DFT results

[r2SCAN] monoclinic AlLaS3 in P2_1/c, no. 14: electron density of states mass = 1.5 m_e, effective density of conduction states at 300 K = 4.5e+19 per cm³, distance to the next conduction band = 0.78 eV, hole mass = 2.0 m_e, hole density of states mass = 3.4 m_e, effective density of valence states at 300 K = 1.6e+20 per cm³
[r2SCAN+rVV10] triclinic KBr4 in P-1, no. 2: electron density of states mass = 2.1 m_e, effective density of conduction states at 300 K = 7.4e+19 per cm³, distance to the next conduction band = 0.18 eV, hole mass = 1.8 m_e, hole density of states mass = 4.1 m_e, effective density of valence states at 300 K = 2.1e+20 per cm³
[r2SCAN] tetragonal Ta2AcTlO7 in P4/mmm, no. 123: electron density of states mass = 1.5 m_e, effective density of conduction states at 300 K = 4.6e+19 per cm³, distance to the next conduction band = 0.03 eV, hole mass = 2.0 m_e, hole density of states mass = 6.0 m_e, effective density of valence states at 300 K = 3.7e+20 per cm³
[r2SCAN+U] trigonal Cr2AlBa2F11 in P3_2, no. 145: electron density of states mass = 8.4 m_e, effective density of conduction states at 300 K = 6.1e+20 per cm³, distance to the next conduction band of its spin = 0.00 eV, distance to the conduction bottom of the other spin = 0.09 eV, hole density of states mass = 31 m_e, effective density of valence states at 300 K = 4.2e+21 per cm³